Computed values

Q: What does PBEsol give for K₂HfHF₅ (Amm2) (pressure: 16 GPa)?
A: The absorption edge at α = 10 μm⁻¹ is 5.659 eV, the spectral reflectance at 589 nm is 6.989 %, the index of refraction at 589 nm is 1.719, the extinction coefficient k at 589 nm is 0.000 and the extinction coefficient k at 193 nm is 0.585.

Q: What does PBEsol give for Au2Al2S3Te (C2) (remark: doubtful: two programs disagree under PBEsol)?
A: The cell volume per atom is 22.4 Å^3/atom.

Task: estimate the DD-RSH-CAM result for C12H12Cl4CuN2 (P-1).
Answer: calculated energy gap 3.82 eV

Q: What does TASK give for Mo2VSe6 (C2/m)?
A: The magnetic moment is 0.09 μ_B/atom.

Q: What does r2SCAN+D3(BJ) give for C₁₀H₁₀AgN₂S₈ (P-1)?
A: The cell volume per atom is 13.0 Å^3/atom.

Q: What does r2SCAN give for WTiTa₂O₈ (Cm) (at the lattice parameters of WTiV₂O₈)?
A: The average distance from each atom to its closest neighbor is 1.884 Å and the average distance from the Ta site to its first coordination shell is 2.017 Å.

Q: What does AM05 give for Lu₆In₂O (Fm-3m) (remark: doubtful: it includes the strain energy of another functional's geometry)?
A: The enthalpy of formation is -0.88 eV/atom.

Task: estimate the r2SCAN result for Hf₂Ti₂IrCu (P4/mmm).
Answer: near-Fermi-level density of states (DOS, window half-width ≈ 0.2 eV) 0.433 states/eV per atom

Q: What does DD-RSH-CAM give for C₇H₇NO₂S₄ (P2₁/c) (pressure: 3 GPa)?
A: The calculated direct band gap is 3.007 eV.

Q: What does PBEsol give for V₃Al₂C₂N₃ (R3m) (at the lattice parameters of V₃Cr₂C₂N₃)?
A: The near-Fermi-level density of states (DOS, window half-width ≈ 0.2 eV) is 0.374 states/eV per atom.

Q: What does r2SCAN give for Ba₂PtCuSb₂ (P-6m2)?
A: The cell volume per atom is 29.6 Å^3/atom.

Task: estimate the HSE06 result for Sn₇Pb₇Si₂ (P3m1).
Answer: calculated energy gap 0.00 eV